Computed values

## a free-standing (001) film of 6 cation layers cut from polar orthorhombic (Pca21) ZrO2, polar axis c, 1×2 cell, with 2 × (OH⁻ added on the positive face and H⁺ added on the negative face), doped with 1 Hf for Zr per 53 Å² cell, dopants in the outermost cation layer at the polarization's positive face
LDA on r2SCAN+rVV10 geometries results
remark: the same calculation in r2SCAN+rVV10 missed its lab check
segregation energy from the film's middle (negative if favorable): 0.003 eV per Hf